DFT results

Compound  Space group  Case  Theory  Remark  e²qQ/h of ⁴⁷Ti [MHz]
rutile TiO2  P42/mnm  Al on Ti's site next to interstitial H, charge -1, spin 1/2, about C1 symmetry, nucleus: Ti with 6 O at 1.97 to 2.04 Å, with the most spin  r²SCAN on HSE06 geometries  not checked against measurements  12.7
tetragonal SrTiO3  I4/mcm  Au on Ti's site, charge -2, spin 1/2, about C1 symmetry, nucleus: Ti with 6 O at 1.84 to 2.09 Å, 3.92 Å from the atom with the most spin  DD-PBE0 on HSE06 geometries  not checked against measurements; this charge is never the stable one; some of the distortion may be the host's own  -27.3
polar orthorhombic HfO<sub>2</sub>  Pca2<sub>1</sub>, No. 29  (Ti<sub>Hf</sub>–Si<sub>Hf</sub>) defect complex, charge +1, spin 1/2, about C1 symmetry, nucleus: Ti with 6 O at 1.84 to 2.24 Å, part of the defect, 5.13 Å from the atom with the most spin  r²SCAN on HSE06 geometries  not checked against measurements; a lower, rearranged state exists; the electron may be partly the host's own  24.5
AlN  -  (Ti<sub>Al</sub>–Li<sub>Al</sub>) defect complex, charge +1, spin 1, about C1 symmetry, nucleus: Ti with 4 N at 1.84 to 1.94 Å, part of the defect, 5.0 Å from the atom with the most spin  DD-PBE0 on HSE06 geometries  not checked against measurements; the ground state is unsure; the sign means little, as η is near 1  20.2